Computed values

Crystal & Case & Theory & Remark & Result \\
\hline
TiCl* dissociation to Ti* + Cl* at the Si/Ti-terminated Ti5Si3(0001) surface & - & r²SCAN+rVV10//rev-vdW-DF2 & the same calculation in rev-vdW-DF2 missed its lab check; run without spin, with rev-vdW-DF2's change with spin added & intrinsic activation energy of the surface step, from the adsorbed reactant 0.51 eV \\
conversion of surface-bound Ir(N,N′-dimethylacetamidinato)(CO)2 into Ir(CH3NC(CH3)NCH2)(CO)2* and an adsorbed H atom on a (111) iridium surface with 15.5 coadsorbed Zn atoms per nm² & 1.61 nm² cell, Me-amd: N,N'-dimethylacetamidinate & RPBE//rev-vdW-DF2 & the reactant is unbound in this method, so this means little & intrinsic activation energy of the surface step, from the adsorbed reactant 1.97 eV \\
reaction Pt(CH3)2(cod)* → Pt(CH2)(CH3)(cod)* + H* on Pt(111) & cod: 1,5-cyclooctadiene & RPBE//rev-vdW-DF2 & it probably has a faster way to split; the reactant is unbound in this method, so this means little & intrinsic activation energy of the surface step, from the adsorbed reactant 0.89 eV \\
MoO2Cl2* → MoO2Cl* + Cl* over Si-terminated Mo3Si(110) in the presence of 7.4 CH3 per nm² & surface cell area 1.35 nm² & rev-vdW-DF2 & this method missed its lab check on clean surfaces' barriers; the surface itself rearranges; the layer rearranges into a higher form than its reference, and a lower one may exist; the layer has a lower arrangement that the search missed; the saddle has no imaginary mode on a rigid slab & intrinsic activation energy of the surface step, from the adsorbed reactant 0.78 eV \\
the reaction Ti(N(CH3)2)2(NH2)(Cp)* → Ti(HN(CH3)2)(N(CH3)2)Cp(NH)* on N/Ti-terminated TiN(100) & - & optB88-vdW//rev-vdW-DF2 & the same calculation in rev-vdW-DF2 missed its lab check; further bonds break past the saddle & intrinsic activation energy of the surface step, from the adsorbed reactant 1.61 eV \\
cyclo[C(CH3)(SiH2)CHCHCHCH]* → (MeCp)* + SiH2* on the Si-terminated HfSi(210) surface (axes b < c < a) & - & RPBE//rev-vdW-DF2 & - & intrinsic activation energy of the surface step, from the adsorbed reactant 0.02 eV \\
Rh(hfac)(CO)2* → Rh(CF3C(O)CC(CF3)O)(CO)2* + H* on Rh(211) + 11.2 B/nm² & 1.78 nm² cell, hfac: hexafluoroacetylacetonate & r²SCAN+rVV10//rev-vdW-DF2 & the same calculation in rev-vdW-DF2 missed its lab check on clean surfaces' barriers; the surface itself rearranges; the slab's lower magnetic state isn't used & intrinsic activation energy of the surface step, from the adsorbed reactant 1.01 eV; transition-state energy relative to the gas-phase reactant -2.95 eV \\
the reaction HCl* → Cl* + H* on Ni/Si-terminated NiSi(111) precovered with 6.9 Cl per nm² & 1.16 nm² cell & RPBE//rev-vdW-DF2 & the reactant is unbound in this method, so this means little & intrinsic activation energy of the surface step, from the adsorbed reactant 0.94 eV \\
loss of one O atom from adsorbed MoO2F2 to the Mo(110) surface, leaving MoOF2* and O*, at a CH3 precoverage of 7.1 per nm² & surface cell area 1.12 nm² & optB88-vdW//rev-vdW-DF2 & the same calculation in rev-vdW-DF2 missed its lab check on clean surfaces' barriers & intrinsic activation energy of the surface step, from the adsorbed reactant 0.77 eV; transition-state energy relative to the gas-phase reactant -2.23 eV \\
the reaction SiHCl3* → SiHCl2* + Cl* on Ru/Si-terminated CsCl-type RuSi(110) precovered with 7.2 Cl per nm² & 0.97 nm² cell & RPBE//rev-vdW-DF2 & the surface itself rearranges; the layer rearranges into a higher form than its reference, and a lower one may exist; DFT didn't follow the whole path; the reactant is unbound in this method, so this means little & intrinsic activation energy of the surface step, from the adsorbed reactant 2.73 eV \\
reaction Si2H6* → 2 SiH3* on Ni-terminated δ-Ni2Si(100) (axes b < a < c) precovered with 5.7 CO per nm² & surface cell area 1.05 nm² & RPBE//rev-vdW-DF2 & an adsorbate has partly split; it may split as it lands; the layer rearranges into a higher form than its reference, and a lower one may exist & intrinsic activation energy of the surface step, from the adsorbed reactant 0.40 eV \\
reaction Hf(CH3O)(MeCp)2(CH3)(NH2)* → Hf(CH3O)(MeCp)2(NH2)* + CH3* on Hf/N-terminated HfN(100) & - & RPBE//rev-vdW-DF2 & only an estimate, as no saddle converged & intrinsic activation energy of the surface step, from the adsorbed reactant 0.53 eV \\
the reaction CH3C(CH)NC(CH2)NC(CH2)CH3* → CH3C(CH)NC(CH2)NC(CH2)CH2* + H* on Al/Cu-terminated η2-CuAl(001) (axes b < c < a) & - & r²SCAN+rVV10//rev-vdW-DF2 & the same calculation in rev-vdW-DF2 missed its lab check & intrinsic activation energy of the surface step, from the adsorbed reactant 1.09 eV \\
cyclo[CH(SiCl)CHCHCHCH](ads) → cyclo[CH(Si)CHCHCHCH](ads) + Cl(ads) over Si-terminated Mo5Si3 (110) & - & rev-vdW-DF2 & this method missed its lab check & intrinsic activation energy of the surface step, from the adsorbed reactant 0.83 eV \\
reaction Si2Cl6* → SiCl2SiCl3* + Cl* on Si-terminated tetragonal MoSi2(112) precovered with 2.4 (CH3)3CN per nm² & surface cell area 1.65 nm² & rev-vdW-DF2 & this method missed its lab check on clean surfaces' barriers; the barrier may be too low, as DFT didn't follow the whole path & intrinsic activation energy of the surface step, from the adsorbed reactant 0.62 eV; transition-state energy relative to the gas-phase reactant 0.10 eV \\
reaction Ta(NH3)Cp(CO)4* → TaCp(CO)4* + NH3* on N-terminated ε-TaN(10-11) & - & r²SCAN+rVV10//rev-vdW-DF2 & the same calculation in rev-vdW-DF2 missed its lab check & intrinsic activation energy of the surface step, from the adsorbed reactant 0.81 eV \\
SiCl3–Cl bond-breaking step SiCl4* → SiCl3* + Cl* on Si-terminated C54-TiSi2(111) with 10.3 Cl nm⁻² preadsorbed & surface cell area 1.36 nm² & optB88-vdW//rev-vdW-DF2 & the same calculation in rev-vdW-DF2 missed its lab check on clean surfaces' barriers; the surface itself rearranges; the layer rearranges into a lower form than its reference; an adsorbed state may be short-lived; the layer has a lower arrangement that the search missed; the barrier may be too high, as the path starts above the reactants' lowest state; counts from the reactant's rearranged layer; the top may be too high, as its layer is in a higher form than the reactant's; may include a further rebuilding of the surface; the barrier may be too low, as DFT didn't follow the whole path & intrinsic activation energy of the surface step, from the adsorbed reactant 2.18 eV \\
CH3CH2OH* → CH2CH2OH* + H* on Ru(0001) at a precoverage of 1.3 COD per nm² & 1.59 nm² cell, cod: 1,5-cyclooctadiene & optB88-vdW//rev-vdW-DF2 & the same calculation in rev-vdW-DF2 missed its lab check on clean surfaces' barriers & intrinsic activation energy of the surface step, from the adsorbed reactant 0.85 eV; E_a,rev (from separately adsorbed products) 0.86 eV \\
reaction Ni(CH2CHCH2)(Cp)* → Ni(CH2CHCH)(Cp)* + H* on Al/Ni-terminated NiAl(110) precovered with 5.3 CH3 per nm² & surface cell area 0.94 nm² & optB88-vdW//rev-vdW-DF2 & the same calculation in rev-vdW-DF2 missed its lab check on clean surfaces' barriers & intrinsic activation energy of the surface step, from the adsorbed reactant 1.24 eV; transition-state energy relative to the gas-phase reactant 0.39 eV; ΔE_TS relative to the clean surface (gas-phase reference for both) 0.02 eV \\
reaction Al(N(CH3)2)* → Al* + N(CH3)2* on Al-terminated D023-ZrAl3(110) & - & r²SCAN+rVV10//rev-vdW-DF2 & the same calculation in rev-vdW-DF2 missed its lab check; the barrier may be too low, as DFT didn't follow the whole path & intrinsic activation energy of the surface step, from the adsorbed reactant 0.76 eV \\
splitting of surface-bound SiHCl3 into surface-bound SiCl3 and H on the Co/Si-terminated (100) face of CoSi already carrying 3.4 CO adsorbates per square nanometer & surface cell area 1.17 nm² & optB88-vdW//rev-vdW-DF2 & the same calculation in rev-vdW-DF2 missed its lab check on clean surfaces' barriers; an adsorbed state may be short-lived; an earlier saddle may be higher & intrinsic activation energy of the surface step, from the adsorbed reactant 0.61 eV \\
the reaction SiN(CH3)2* → N(CH3)2* + Si* on Sc/Si-terminated ScSi(010) (axes c < a < b) & - & r²SCAN+rVV10//rev-vdW-DF2 & the same calculation in rev-vdW-DF2 missed its lab check & intrinsic activation energy of the surface step, from the adsorbed reactant 0.39 eV \\
reaction Al(N(CH3)2)2(EtCp)* → Al(N(CH3)2)(EtCp)* + N(CH3)2* on Al/Co-terminated CoAl(110) & - & RPBE//rev-vdW-DF2 & an adsorbate's ring lies on the surface, and has nearly left its metal & intrinsic activation energy of the surface step, from the adsorbed reactant 1.22 eV \\
reaction Ni(CH2CHCH2)(Cp)* → Ni(CH2CHCH)(Cp)* + H* on Si-terminated NiSi2(111) precovered with 15.6 Ni per nm² & surface cell area 1.15 nm² & r²SCAN+rVV10//rev-vdW-DF2 & the same calculation in rev-vdW-DF2 missed its lab check on clean surfaces' barriers & intrinsic activation energy of the surface step, from the adsorbed reactant 1.05 eV; transition-state energy relative to the gas-phase reactant -1.77 eV \\